First-principles data

compound & space group & method & formation energy [eV/atom] & measured \\
\hline
tetragonal OSZr & - & DFT-r2SCAN & -2.8 & - \\
Li3NbO4 & P-1, triclinic & r²SCAN+rVV10 & -2.6 & - \\
Na3Ga5S6 & C2/m & DFT-r2SCAN & -0.9 & - \\
Cd3LaN3 & P6_3/m, hexagonal & DFT-HSE06 & 0.0 & - \\
GeIrLiMg & F-43m, cubic & DFT-PBEsol & -0.4 & - \\
La3Th & Pm-3n, cubic & r²SCAN+rVV10 & 0.2 & - \\
Ag3PtY4 & Im-3m, cubic & DFT-PBEsol & -0.6 & - \\
LiO4VZn & P2_1, monoclinic & DFT-r2SCAN & -2.3 & - \\
K2O7Si3 & R-3m, rhombohedral & DFT-r2SCAN & -2.7 & - \\
CKNO & Ima2, orthorhombic & DFT-r2SCAN & -1.1 & - \\
Se3Ta & P2_1/m, monoclinic & DFT-r2SCAN & -0.7 & - \\
BrInPbSe & R3m, rhombohedral & DFT-r2SCAN & -0.7 & - \\
ClFLu2Se2 & Cmcm, orthorhombic & r²SCAN+D4 & -2.7 & - \\
BaI6InTl3 & Cmc2_1, orthorhombic & r²SCAN+rVV10 & -1.0 & - \\
LaSeBr & P21/c & r²SCAN+rVV10 & -2.3 & - \\
Cd3In2Te6 & Cm & r²SCAN+rVV10 & -0.5 & - \\
NaSn & I2_13, cubic & DFT-r2SCAN & -0.2 & NaSn (I41/acd): formation enthalpy -12 kcal/mol (298 K) \\
RbSr(CO3)F & P-6m2 & DFT-PBE & -2.4 & - \\
GaO3Sc & R3c, rhombohedral & DFT-r2SCAN & -2.9 & - \\
ZrTi3As2 & I4/mmm & DFT-r2SCAN & -1.0 & - \\
Th3RuAl3Si2 & P-62m & DFT-r2SCAN & -0.7 & - \\
Ti4SnC3 & R-3m & DFT-r2SCAN & -0.9 & - \\
CuGaTe2 & C222 & r²SCAN+rVV10 & -0.3 & CuGaTe2 (I-42d): formation enthalpy -168.2 kJ/mol \\
As4BiRh6 & P-6m2, hexagonal & DFT-r2SCAN & -0.4 & - \\